Calculated properties

When SiTiY [P4/nmm, no. 129] is calculated with r2SCAN+rVV10, the net magnetic moment μ is 0.15 μB/atom.

When Bi17Sc6O33(BO3) [P1] is calculated with r2SCANh, the net magnetic moment μ is 0.00 μB/atom.

We ran HSEsol on BaCd<sub>7</sub>I<sub>40</sub>Rb<sub>24</sub> [I-4m2, no. 119] and found that its net magnetic moment μ is 0.00 μB/atom.

We ran DFT-r2SCAN on Cd16TcSi15N32 [P1] (remark: the magnetic order is undecided) and found that its net magnetic moment μ is 0.02 μB/atom.

We ran DFT-r2SCAN on Pu [I4/mmm] and found that its net magnetic moment μ is 0.00 μB/atom.

When La<sub>3</sub>Se<sub>4</sub> [I-43d, no. 220] is calculated with r2SCAN+rVV10, the net magnetic moment μ is 0.00 μB/atom.

We ran r2SCAN+rVV10 on Cu<sub>3</sub>NaTe<sub>2</sub> [R-3m, no. 166] and found that its net magnetic moment μ is 0.00 μB/atom.

When Hg<sub>2</sub>Mg<sub>3</sub>Se<sub>5</sub> [I-4m2, no. 119] is calculated with DFT-r2SCAN, the net magnetic moment μ is 0.00 μB/atom.

When Ti16GeSi31 [C2] is calculated with DFT-r2SCAN, the net magnetic moment μ is 0.00 μB/atom.

We ran r2SCAN+U on Cr<sub>8</sub>LaO<sub>48</sub>Sc<sub>7</sub>Te<sub>8</sub> [P-1, no. 2] and found that its net magnetic moment μ is 0.00 μB/atom.

When OSb<sub>2</sub>Se<sub>2</sub> [P4/nmm, no. 129] is calculated with HSE06+D3, the net magnetic moment μ is 0.00 μB/atom.

We ran DFT-r2SCAN on Hf2Fe7 [C2/m] and found that its net magnetic moment μ is 1.74 μB/atom.

When HfO<sub>4</sub>W [Cmmm, no. 65] is calculated with DFT-r2SCAN (remark: the magnetic order is undecided), the net magnetic moment μ is 0.33 μB/atom.

We ran r2SCAN+U on F<sub>16</sub>HfMn<sub>24</sub>O<sub>32</sub>Si<sub>7</sub> [Cm, no. 8] and found that its net magnetic moment μ is 0.00 μB/atom.

When Bi<sub>2</sub>GeSe<sub>4</sub> [R3m, no. 160] is calculated with vdW-DF-cx, the net magnetic moment μ is 0.00 μB/atom.

When Al<sub>2</sub>Ca<sub>4</sub>N [I4<sub>1</sub>/amd, no. 141] is calculated with DFT-r2SCAN, the net magnetic moment μ is 0.00 μB/atom.

When O<sub>31</sub>SeSi<sub>8</sub>Zn<sub>16</sub> [P1, no. 1] is calculated with r2SCANh, the net magnetic moment μ is 0.00 μB/atom.

When Ba<sub>4</sub>In<sub>2</sub>S<sub>5</sub>Te<sub>2</sub> [P4/mbm, no. 127] is calculated with DFT-r2SCAN, the net magnetic moment μ is 0.00 μB/atom.

We ran r2SCAN+U on BiCa<sub>16</sub>Mo<sub>15</sub>O<sub>48</sub> [P1, no. 1] and found that its net magnetic moment μ is 0.04 μB/atom.

We ran r2SCAN+rVV10 on BaO<sub>12</sub>Sr<sub>3</sub>Ti<sub>4</sub> [Im-3m, no. 229] and found that its net magnetic moment μ is 0.00 μB/atom.

We ran DFT-r2SCAN on CuV2Te4 [Pm] and found that its net magnetic moment μ is 0.52 μB/atom.

When AgTe<sub>2</sub>Tl [P4/nmm, no. 129] is calculated with DFT-r2SCAN, the net magnetic moment μ is 0.00 μB/atom.

We ran r2SCANh on PtSi64 [R-3m] and found that its net magnetic moment μ is 0.00 μB/atom.

We ran DFT-r2SCAN on Fe<sub>15</sub>MnP<sub>64</sub> [C2, no. 5] (remark: the magnetic order is undecided) and found that its net magnetic moment μ is 0.01 μB/atom.

We ran r2SCAN+D4 on Se<sub>3</sub>Zr [P2<sub>1</sub>/m, no. 11] and found that its net magnetic moment μ is 0.00 μB/atom.

When PdSnZr [F-43m, no. 216] is calculated with r2SCAN+rVV10, the net magnetic moment μ is 0.00 μB/atom.

When Y7Cu16RhO32 [C2] is calculated with r2SCAN+U, the net magnetic moment μ is 0.14 μB/atom.

When N<sub>2</sub>TiZr<sub>2</sub> [C2/m, no. 12] is calculated with DFT-r2SCAN, the net magnetic moment μ is 0.00 μB/atom.

When Ca3NiZr4(AsO4)8 [Fmm2] is calculated with B3LYP (remark: the magnetic order is undecided), the net magnetic moment μ is 0.04 μB/atom.

When N<sub>4</sub>O<sub>3</sub>S<sub>4</sub> [P2<sub>1</sub>/c, no. 14] is calculated with r2SCAN+rVV10, the net magnetic moment μ is 0.00 μB/atom.

We ran r2SCAN+rVV10 on Bi<sub>2</sub>Pb<sub>3</sub>S<sub>4</sub>Te<sub>2</sub> [R-3m, no. 166] and found that its net magnetic moment μ is 0.00 μB/atom.

When GaSr<sub>4</sub>Zn<sub>3</sub> [Pmm2, no. 25] is calculated with DFT-r2SCAN, the net magnetic moment μ is 0.09 μB/atom.